Simulation summary

crystal, space group, system, method, remark, result
clean (110) facet of RuAl, -, "ordered monolayer of the carboxylic acid C12H22O2 (R-COOH → RCOO* + ½ H2, R = undec-10-enyl), packing density 5.32 molecules/nm², 2 per supercell", r2SCAN+rVV10 on rev-vdW-DF2 geometries, this kind of calculation missed its lab check; r2SCAN+rVV10's magnetism here may be an artefact; such changes were mostly too negative, work function difference (coated minus uncoated) -1.23 eV
gas-phase reaction CH3CH2NH2 → C2H5 + NH2, -, -, ωB97M(2)//PBE0-D3(BJ), not checked against measurements, reaction enthalpy at 298 K 361.4 kJ/mol
AlP (F-43m) with Se on 1.56% of the P sites (3.8×10²⁰ cm⁻³), -, "periodic array of neutral dopants, at the undoped r2SCAN lattice, no spin-orbit coupling", HSE06 on r2SCAN geometries, this method missed its lab check, "m*_opt (undoped host, rigid bands, same electron concentration) 0.375 mₑ; bare plasma energy for the same number of electrons in the rigid bands of the undoped host 1.18 eV"
pristine tungsten (110) substrate, -, "adsorbed product of the step AlHMe2 → AlMe2* + H*, surface coverage 0.88 nm⁻²", r2SCAN on r2SCAN+rVV10 geometries, the product may have lower forms, post-adsorption work function φ 4.76 eV
dissociation of adsorbed Al(N(CH3)2)F into adsorbed Al(N(CH3)2) and an adsorbed F atom on Al-terminated D023-ZrAl3(110), -, -, rev-vdW-DF2, this method puts whole depositions too far uphill, "reaction energy relative to isolated adsorbed species, without coadsorbate interactions 0.47 eV"
formation of [Ti(C3H2O4)2(OH)(H2O)]⁻ from aqueous [Ti(C3H3O4)2(OH)2(H2O)] with release of H2O and H⁺, -, "ligand, in any protonation state: malonate", ωB97M-V/SMD//B3LYP-D4 with no outer waters and a literature proton hydration energy, this method missed its lab check; the method's mean absolute error on like measurements is 4.1 log units, pKa value at 25 °C -5.7; standard Gibbs free energy of reaction at 25 °C -32.5 kJ/mol
zincblende zinc sulphide, F-43m, "Ir_Zn center, under the most favourable growth conditions for the dopant, Δμ_Ir = 0 eV and Δμ_Zn = -1.12 eV relative to the elemental phases", r2SCAN with HSE06 band edges, not checked against measurements, E_form (EF at midgap) 2.51 eV
amorphous Ga-Zn oxide (Ga:Zn = 1:1), -, "Ga atom (with a share of the trapped electrons; neighbours O at 1.87, 1.90 and 1.92 Å; nearest metal Zn at 2.32 Å; 4.51 Å from the defect) at interstitial H (charge -1; as a hydroxyl; nearest metals Zn at 2.3 Å, Zn at 2.4 Å, Ga at 2.6 Å, Zn at 2.9 Å and Ga at 2.9 Å)", DFT-r2SCAN, a learned potential made the glass; metals trap two of the electrons; includes a lasting rearrangement of the glass, "gain ΔNs in sphere-integrated s-state occupation, referenced to the same atom in the defect-free system 0.12"
Pd, Fm-3m, "Ir on Pd's site at the 1/2⟨110⟩ edge dislocation, Burgers vector 1/2⟨110⟩, line along ⟨112⟩, glide plane (111), one defect per 9.5 Å of line", DFT-PBEsol, "the same calculation in r2SCAN missed its lab check in other metals; only the best place tried, as it's hardly bound or is repelled", dislocation binding energy Eb (Eb > 0 means attraction) 0.02 eV
a shorted capacitor of wurtzite Al0.86B0.14N (0001) between Ta(111) electrodes, -, "8 cation planes thick, ordered alloy with zigzag chains of the rarer cation, bcc Ta strained to fit the film, single domain", PBEsol with a finer k-mesh on r2SCAN+rVV10 geometries, the same calculation in HSE06 missed its lab check; an electrode reconstructed; an interface reacted, conduction-band offset from the electrode Fermi level (P away from the interface) 1.92 eV; Φn (P pointing toward the interface) 1.58 eV; p-type SBH (polarization away from the interface) 2.48 eV; hole barrier height for polarization directed toward the interface 2.82 eV
bixbyite Y2O3, -, "Mn on Y's site, on the Y site with 6 O neighbours at a mean 2.28 Å, net spin 4 μB at charge +2 and 3 μB at charge +1", HISS + one-dimensional multiphonon theory with HSE06 coupling, "the same atoms are lower as another defect; the carrier changes its orbital on the way; the host also self-traps holes; such values missed their lab check badly, and real capture can be far faster", "hole trapping cross-section at room temperature, direct multiphonon mechanism, trap charge +1 before capture 4.6e-20 cm²"
aqueous [GeOF2]²⁻, -, "trigonal pyramidal, singlet", ωB97M-V/SMD//B3LYP-D4 with no outer waters, -, bond order between germanium and fluorine from Wiberg analysis 0.45; Wiberg bond index (WBI) of the Ge–oxo bond 1.11
LaF3(0001) slab, -, "ligand transfer F* + Al(CH3)3 → CH3* + AlF(CH3)2, which hands CH3 to a top La atom (originally bonded to 9 F; already with 1 CH3 in place of as many F), in-plane supercell area: 1.33 nm2", ωB97M-V//r2SCAN+rVV10, not checked against measurements; the ligand ends on another atom, "energy change of reaction, separated reactants to products after desorption 0.80 eV; ΔE_des of the gaseous product 0.98 eV"
ZrO2 (polar orthorhombic Pca2₁) doped with Ho on 18.8% of the cation sublattice and charge-balanced by vacancies on 4.69% of O sites, -, "relaxed lattice parameters and positions (zero stress), one Zr26Ho6O61 SQS, no configurational averaging", DFT-r2SCAN, not checked against measurements; the polar phase is strongly distorted; a more distorted form of the stress-free polar phase is lower, direction-averaged optical permittivity 4.80
"wurtzite AlN alloyed with Sr and Ge at 12.5% and 12.5% of the cation sites, respectively", -, "unstressed, one Al36Sr6Ge6N48 SQS, uniform polarity inversion across the flat-layer hexagonal state", DFT (LDA), not checked against measurements, "ferroelectric switching barrier 293.1 meV per formula unit; energy of the switched state referenced to the as-built state, dopants staying on the same sites -12.0 meV per formula unit; ferroelectric polarization Ps along c, half of the total reversal 2P_s 128.2 μC cm⁻²"
germanium-I, -, "S_Ge–O_i complex, at the measured lattice, charge +2, Cs symmetry, local vibrational mode: the 3rd highest of 3", DFT-HSE06, -, harmonic wavenumber for a supercell of 64 lattice sites with single-k-point sampling 314 cm⁻¹